Calculated properties

PBEsol+D3(BJ) run on Sn2S3, neutral Sn-on-S antisite (3-fold site) in a sheet, 30-atom cell (remark: doubtful) finished: calculated maximum bandgap in the neighbourhood of the Fermi energy = 0.271 eV
r2SCAN meta-GGA run on Sn2Ni3Sb2 (P1, #1), neutral V(Ni) center (next to 2 Ni, 3 Sb and 3 Sn), cell size N_atoms = 35 finished: near-Fermi-level density of states (DOS, window half-width ≈ 0.4 eV) = 0.408 states/eV per atom
r2SCAN meta-GGA run on HfSn2SiO6 (R3, #146), sheet, number of layers: 4 (remark: doubtful) finished: EA = 2.37 eV
DFT-LDA run on MgB2, (10-11) film, thickness t ≈ 11 Å finished: near-Fermi-level density of states (DOS, window half-width ≈ 0.2 eV) = 0.272 states/eV per atom
r2SCAN+rVV10 run on Co2NbMg (Fm-3m, #225) finished: magnetic moment per atom = 0.26 μB/atom
r2SCAN meta-GGA run on Zn5Ag2Ru (Fmmm, #69), neutral V(Ag) center, 32-atom supercell, referenced to the pure elements finished: E_form = 0.45 eV
HSE06+D3(BJ) run on GaI2 (C2/m, #12), Si(Ga) center, site fraction 1/8 finished: calculated maximum bandgap in the neighbourhood of the Fermi energy = 1.062 eV, calculated energy gap between occupied and unoccupied states = 0.000 eV
DFT (PBEsol) run on AlGa3Zn4Ca2 (C222, #21), Pb(Ga) center (5-fold site), site fraction 1/9 finished: substitutional energy = 0.66 eV
DFT (PBEsol) run on Li4K2AsSb (Pmm2, #25), Cs(K) center (site 2 of 2), site fraction 1/8 finished: calculated maximum bandgap in the neighbourhood of the Fermi energy = 0.672 eV, calculated energy gap between occupied and unoccupied states = 0.672 eV
DFT (PBEsol) run on Ni12Co2Mn (C2/m, #12) finished: near-Fermi-level density of states (DOS, window half-width ≈ 0.4 eV) = 1.438 states/eV per atom, spin polarization ratio near the Fermi energy = -46.44 %, maximum site-projected spin moment = 2.719 μB, E_mix (ref. CoNi4 and MnNi4, both R-3m) = 1.274 meV/atom
BEEF-vdW run on SbTe (P-3m1, #164), Pd(Sb) center (site 2 of 3), site fraction 1/24 (remark: doubtful) finished: total magnetic moment per cell = 0.954 μB
N12 run on Y2CsF7 (Cmmm, #65), neutral V(F) center (site 3 of 3), 40-atom supercell, referenced to the pure elements (remark: doubtful: it includes the strain energy of another functional's geometry) finished: E_form = 6.91 eV
r2SCAN+SOC run on ZrTaC (C2/m) finished: near-Fermi-level density of states (DOS, window half-width ≈ 0.2 eV) = 0.541 states/eV per atom
HSE06 hybrid DFT run on Pt5MoV4 (P4/mmm, #123), (1 1 0)-oriented surface, 3.8 Å thick layer (remark: doubtful: it includes the strain energy of another functional's geometry) finished: γ_surf = 2.64 J m-2
optB88-vdW run on NiRuSi, (001) film, ≈10-Å-thick layer with the outermost Ni substituted by Ir, indices in the ordered crystal's lattice basis finished: work function Φ = 5.14 eV
DFT-LDA run on Al2Ga5InAs8 (C2, #5) (remark: doubtful: it includes the strain energy of another functional's geometry) finished: E_mix (ref. In3AlAs4 and Ga3AlAs4, both I-42m) = 6.399 meV/atom
r2SCAN meta-GGA run on ZrZn2F8 (C2/m, #12), (0 0 1)-oriented surface, 8.5 Å thick layer finished: EA = 3.05 eV
DFT (PBEsol) run on AlCuNiNb (F-43m, #216), (1 1 0)-oriented surface, 6.3 Å thick layer finished: γ_surf = 2.08 J m-2
MS-B86bl run on Ga3Ni3ZrHf2 (Amm2, #38) finished: near-Fermi-level density of states (DOS, window half-width ≈ 0.4 eV) = 0.418 states/eV per atom
HSE06 hybrid DFT run on CsHIF7 (P-1), (010) surface, 15.5 Å film finished: calculated E_g = 6.50 eV
DFT (PBEsol) run on PuRb2Cl6 (P-3m1, #164), Bi(Pu) center, with 16.7% bismuth finished: total magnetic moment per cell = 19 μB, maximum site-projected spin moment = 3.860 μB
SevenNet-0 (machine-learned potential) run on SnGe10Si (Cm, #8), neutral Si(i) center, 36-atom supercell, referenced to the pure elements finished: E_form = 1.56 eV
HSEsol run on MoTi2C3 (Pnma, #62), (0 0 1)-oriented surface, 9.1 Å thick layer (remark: doubtful: it includes the strain energy of another functional's geometry) finished: γ_surf = 3.73 J m-2
r2SCAN meta-GGA run on MnTl2GeCl6 (R-3, #148) (remark: not the ground state; doubtful) finished: electron effective mass m* = 0.75 m₀